hydroxylated monoclinic HfO2(-111), with 2.3 terminal OH and 2.3 bridging OH per nm², Hf atom (in C9H21HfO3; bonded to 3 O, and to 2 O of the surface) of the adsorbed product of the step O-H* + Hf(OiPr)4 → O-Hf(OiPr)3* + iPrOH, coverage 0.76 per nm² by HSE06 ΔSCF on r2SCAN+rVV10 geometries (remark: not checked against measurements; the product may have lower forms; less sure for a transition metal in a compound) -> core-level Hf 4f7/2 binding-energy shift (relative to Hf bonded to 4 O in gaseous Hf(OiPr)4) 0.03 eV